crystal; case; functional; remark; quadrupole coupling C_Q of ¹⁷O [MHz]
amorphous InGaZnO4 (cooled at 270 K/ps); "O atom (bonded to 3 In and 1 Zn; 2.36 Å from the defect) at interstitial H (charge -1; as a hydroxyl; nearest metals Ga at 2.4 Å, In at 2.5 Å, Zn at 2.6 Å, In at 2.7 Å and Zn at 2.7 Å)"; HSE06 on r2SCAN geometries; "such values missed their lab check; a learned potential made the glass; it may ionize in a larger cell; metals trap two of the electrons, and in HSE06 such forms are almost never as stable as charge +1; includes a lasting rearrangement of the glass"; 1.53